Simulation summary

We ran OFR2 on AlB₃Sb₄ (space group R3m) and found that its calculated band gap is 0.0 eV.
When ScBiS₃ (space group R3c) (-1% (0001) biaxial strain) is calculated with LDA, the calculated band gap is 1.4 eV.